Simulation summary

compound, symmetry, system, method, result
Pb2O3, -, "(001) film, about 9 Å thick, with Sn for the outermost Pb", HSE06 hybrid DFT, ionization potential 5.9 eV
monoclinic Y2NiF8, C2/m, "(110)-oriented surface, 11.0 Å film", HSE03, highest spin magnetic moment among all atomic sites 1.790 Bohr magnetons